| crystal | case | theory | remark | result |
|---|---|---|---|---|
| α-cristobalite SiO2(101) with 4.9 single silanols per nm² | reaction O-HfCl3* + H2O2 → O-HfCl2(OOH)* + HCl (co-reactant's ligand exchange; following O-H* + HfCl4 → O-HfCl3* + HCl; the grafted Hf is bonded to one O and one OH of the surface), 1.63 nm² cell | HSE06-D3(BJ)//r²SCAN+rVV10 | not checked against measurements | adsorption energy before reaction (negative if bound) -0.85 eV; reaction energy (from the separated reactants to the separated products) 0.16 eV; reaction energy (from the separated reactants to the separated products, at the best site found) 0.10 eV; reaction energy (from the separated reactants to the adsorbed products, before desorption) -0.05 eV; desorption energy of the gaseous product 0.21 eV |
| otherwise H-terminated 4H-SiC(0001) with bilayer steps | reaction SiH4(g) → SiH3* + H* (dissociative adsorption; SiH3 goes to the C atom and H to the Si atom) at an atom of a step's edge and the lower terrace's nearest (bare C and bare Si), surface cell area 2.62 nm² | rev-vdW-DF2//r²SCAN+rVV10 | not checked against measurements | adsorption energy before reaction (negative if bound) -0.23 eV; reaction energy (from the separated reactants to the product) -3.24 eV |
| Cl-covered Si(001)-2×1 | reaction AsH3(g) + Cl* → AsH2* + HCl(g) (exchange with a surface group; the two bonds swap partners) at a surface Si atom, 2.36 nm² cell | rev-vdW-DF2//r²SCAN+rVV10 | not checked against measurements | adsorption energy before reaction (negative if bound) -0.13 eV; reaction energy (from the separated reactants to the separated products) 0.30 eV; reaction energy (from the separated reactants to the adsorbed products, before desorption) 0.47 eV |
| H-covered GaN(0001)-(2×2) surface with N adatoms | reaction GaCl3(g) + H* → GaCl2* + HCl(g) (exchange with a surface group; the molecule's Cl atom bonds to the surface group's H atom, and the rest of the molecule stays on the surface) at a surface N adatom, surface cell area 1.05 nm² | ωB97M-V//r²SCAN+rVV10 | not checked against measurements | adsorption energy before reaction (negative if bound) -3.49 eV; reaction energy (from the separated reactants to the separated products) 0.37 eV; reaction energy (from the separated reactants to the adsorbed products, before desorption) -0.06 eV; desorption energy of the gaseous product 0.43 eV |
| (110)-oriented ZnF2 surface | ligand transfer F* + SiCl2(CH3)2 → Cl* + SiFCl(CH3)2, which hands Cl to a top Zn atom (originally bonded to 5 F), surface unit cell of 1.65 nm² | ωB97M-V//r²SCAN+rVV10 | not checked against measurements | adsorption energy before reaction (negative if bound) -1.06 eV; reaction energy (from the separated reactants to the separated products) -0.75 eV; reaction energy (from the separated reactants to the adsorbed products, before desorption) -1.01 eV; desorption energy of the gaseous product 0.26 eV |
| Si(001)-(2×1):H surface, apart from the reacting sites | reaction Si2H6(g) → Si2H5* + H* (dissociative adsorption; Si2H5 goes to the Ge atom and H to the Si atom) at the two atoms of one dimer (bare Si and bare Ge), surface cell area 2.36 nm² | HSE06-D3(BJ)//r²SCAN+rVV10 | not checked against measurements | adsorption energy before reaction (negative if bound) -0.67 eV; reaction energy (from the separated reactants to the product) -2.45 eV |
| clean Ge(001)-(2×1) | reaction AsH3(g) → AsH2* + H* (dissociative adsorption; AsH2 goes to the Ge atom and H to the Sn atom) at the two atoms of one dimer (bare Ge and bare Sn), surface cell area 2.56 nm² | HSE06-D3(BJ)//r²SCAN+rVV10 | not checked against measurements | adsorption energy before reaction (negative if bound) -1.02 eV; reaction energy (from the separated reactants to the product) -1.49 eV |
| hydroxylated MgO (111) surface carrying 13.1 bridging OH per square nanometre | reaction OH* + aniline → NHPh* + H2O (surface group's replacement), surface cell area 0.91 nm² | ωB97M-V//r²SCAN+rVV10 | not checked against measurements | adsorption energy before reaction (negative if bound) -0.59 eV |